crystal  symmetry  case  theory  remark  result
tetragonal In₂GaPBi₂  I4̄m2, tetragonal  on the lattice of In2GaPSb2  DFT (PBEsol)  -  bulk modulus B 61 GPa
tetragonal SnGe₂SiSe₈  P4̄, tetragonal  +0.5% biaxial strain in the (100) plane  MACE-MPA-0 (machine-learned potential)  -  energy difference ΔE with respect to the unstrained lattice 0.188 meV atom⁻¹; ⟨σ∥⟩ (tension positive) 0.201 GPa
La2RuAlO6  R-3  -  MACE-MPA-0 (machine-learned potential)  without LO-TO splitting  maximum zone-center phonon frequency (no LO-TO splitting) 614 cm^-1
tetragonal Zr₂Pd₂InP  I4̄2d, tetragonal  +0.75% biaxial strain in the (100) plane  r2SCAN meta-GGA  -  average volume per atom 20.0 Å3/atom
trigonal In₂Al₂NP₃  P3m1, trigonal  -  DFT (PBEsol)  -  formation energy from the elements -0.20 eV per atom
trigonal Ag₂CuAu₃  P3m1, trigonal  on the lattice of Ag2CuIn3  vdW-DF  -  electronic density of states near the Fermi level (within about 0.2 eV) 0.307 states/eV per atom
cubic Ba₂SrScO₆  Fm3̄m, cubic  at 8 GPa  WC  -  electronic density of states near the Fermi level (within about 0.2 eV) 1.346 states/eV per atom
tetragonal NdBiSbO₄Br  I4/mmm, tetragonal  on the lattice of NdBiSbO4I  v2-sregTM  -  magnetic moment per atom 0.38 μB/atom
rhombohedral Ca₃In₄O₉  R32, rhombohedral  -  DFT (PBEsol)  -  effective mass of electrons 0.31 m₀
tetragonal LuTaO₄  I4₁/a, tetragonal  -  HSE06 hybrid DFT  -  formation energy from the elements -3.37 eV per atom
tetragonal Tl₂PbF₂I₄  I4/mmm, tetragonal  -  HSE06 hybrid DFT  -  calculated minimum direct band gap 1.192 eV; hole effective mass mh* harmonically averaged over directions 0.929 m₀
tetragonal Ta₂Co₂Al  P4/mbm, tetragonal  +3% biaxial strain in the (001) plane  DFT (PBEsol)  doubtful: the k-mesh, or the interpolation on it, may be too coarse  electronic density of states near the Fermi level (within about 0.2 eV) 0.704 states/eV per atom
trigonal HfSnS₄  P3̄m1, trigonal  -  rev-vdW-DF2  -  effective mass of electrons 0.55 m₀
tetragonal Zn₂InSn₂  I4/mmm, tetragonal  -  r2SCAN+SOC  -  formation energy from the elements 0.15 eV per atom
Hf6CN5  C2/m  -2.4% uniaxial strain along [010]  DFT (PBEsol)  -  average volume per atom 11.3 Å3/atom
tetragonal Ta₄RhNi  I422, tetragonal  on the lattice of Ta4RhSn  HSE12s  -  calculated band gap 0.00 eV